DFT results

formula & space group & system & functional & remark & result \\
\hline
TiNbW2N4 & Amm2 & - & PBEsol+DMFT & - & largest lasting moment of a d shell in the paramagnet 0.070 μB; largest instantaneous moment of a d shell 1.576 μB \\
BiTe$_{2}$Br$_{4}$ & P$\bar{1}$ & ultrathin sheet, number of layers: 1 & rVV10 & - & ionization energy 6.5 eV \\
La$_{2}$Pd$_{6}$P(0001) surface & R$\bar{3}$m & thickness t = 17.0 Å & r2SCAN & - & mean distance to the nearest neighbour 2.521 Å; distance between the film's outermost nuclei 14.47 Å; shortest distance between two atoms 2.388 Å \\
Tl$_{4}$InBr$_{5}$(100) surface & I4/m & thickness t = 10.3 Å & vdW-DF3-opt1 & - & ionization energy 5.5 eV \\
CuAlGe(110) surface & F$\bar{4}$3m & thickness t = 8.1 Å & HSE06 & - & calculated band gap 0.0 eV \\
HfSn$_{4}$SSe$_{9}$ & Cm & ultrathin sheet, number of layers: 1 & rVV10 & - & formation energy -0.4 eV/atom \\
InGa$_{6}$As$_{7}$ & I$\bar{4}$m2 & Sb-for-As substitution (site 4 of 4), substitution level 1/35 & r²SCAN+SOC & doubtful: it includes the strain energy of another functional's geometry & substitution energy 0.7 eV \\
hexagonal Be$_{3}$N$_{2}$(10$\bar{1}$0) surface & - & thickness t = 4.9 Å & r2SCAN & - & surface energy 1.8 J/m2 \\